DFT-PBEsol gives chlorine substituting for selenium (site 2 of 2) in La$_{4}$SbSe$_{3}$ (space group Pmmm, No. 47) (1 in 12) a N(E) within ~0.4 eV of E$_{F}$ of 0.590 states/eV per atom.